Simulation summary

BaMn(BO3)2 (R-3) by r2SCAN → density 4.38 g/cm³, energy above competing phases 26 meV/atom, cohesive energy 6.08 eV/atom
CaY2Te2S2 (R-3m) by PBE → density 4.34 g/cm³, energy above competing phases 109 meV/atom, cohesive energy 4.75 eV/atom
MnIn3P3Se (R3m) by r2SCAN → density 4.62 g/cm³, energy above competing phases 24 meV/atom, cohesive energy 3.38 eV/atom
Ba3CuO5 (I4/mcm) by r2SCAN → density 5.99 g/cm³, cohesive energy 4.77 eV/atom, states at Fermi level 0.32 per eV per atom